First-principles data

Within r2SCAN, a (10-13)-oriented surface of LiSrCd4 [P6/mmm] is found to have an E_surf of 0.6 J/m^2. Within r2SCAN, Th3CoPd2 [P21/m] is found to have a magnetic moment per atom of 0.0 Bohr magnetons per atom. Within r2SCAN, KC2O2N5 [P-1] is found to have a formation enthalpy of 0.0 eV atom⁻¹. AgAlSnTe4 [I-4] was studied in HSE06, where its κ_lat (a axis, 300 K, HSE06 BTE) equals 2.16 W m⁻¹ K⁻¹, its κph,b (300 K, HSE06 BTE) equals 2.16 W m⁻¹ K⁻¹, its κL,c (300 K, BTE, HSE06) equals 2.54 W m⁻¹ K⁻¹, its phonon mean free path at which the normalized cumulative κL reaches 0.5 (BTE with HSE06, T = 300 K) equals 75.9 nm, its average lattice thermal conductivity without isotope scattering at 300 K from the Boltzmann transport equation using HSE06 equals 2.31 W m⁻¹ K⁻¹ and its fraction of the scattering of heat-carrying phonons arising from four-phonon (4ph) processes in an HSE06 Boltzmann transport calculation at 300 K equals 17.4 %. A (11-23)-oriented surface of In3AsS3 [R3m] was studied in r2SCAN+rVV10, where its E_surf equals 0.3 J/m^2. Within r2SCAN, B2 CaPd is found to have a formation enthalpy of -0.7 eV atom⁻¹. Within r2SCAN+rVV10, Ba2As [I4/mmm] is found to have a computed band gap Eg of 0.0 eV. Ca3Ni2Sn7 [Cmmm] was studied in r2SCAN+rVV10, from the optical spectrum, where its free-carrier plasma frequency ωp equals 4.46 eV. YAuIn2 [I4/mmm] was studied in Eliashberg theory (on r2SCAN's linear response, with PBEsol's spin-orbit correction), where its electron–phonon coupling constant times mean square phonon energy (r2SCAN, including any spin–orbit correction) equals 50 meV² and its r2SCAN logarithmically averaged phonon energy ħω_log, with the spin-orbit coupling correction if any equals 8.3 meV. Within r2SCAN, Co2Al2Si [P-3m1] is found to have a magnetic moment per atom of 0.0 Bohr magnetons per atom. Within r2SCAN, Ca3Pd2Bi3 [Cmcm] is found to have a magnetic moment per atom of 0.0 Bohr magnetons per atom. Within Eliashberg theory (on r2SCAN's linear response, with PBEsol's spin-orbit correction), Th2Ir6B [Fm-3m] is found to have an electronic heat capacity coefficient calculated with r2SCAN, after any correction for spin-orbit interaction of 18.68 mJ/(mol K²), an anisotropic Migdal–Eliashberg critical temperature Tc (r²SCAN, SOC-corrected where applicable) of 0.5 K, an electron-phonon coupling strength from r²SCAN with any correction for spin-orbit interaction of 0.42, a r2SCAN superconducting transition temperature from isotropic Eliashberg theory including any spin-orbit correction of 0.4 K, a clean-limit London penetration depth (r2SCAN, with any spin-orbit correction) of 52 nm and a ξ0 (clean limit, r2SCAN + any SOC correction) of 1110 nm.